DFT results

[MACE-MPA-0 (machine-learned potential)] monoclinic Ag₅LaBa₂O₆ (space group C2/m): heat of formation = -1.4 eV per atom